r²SCAN gives LaCrSe$_3$ (R$\bar{3}$, rhombohedral) a volume per atom of 23.5 Å³/atom.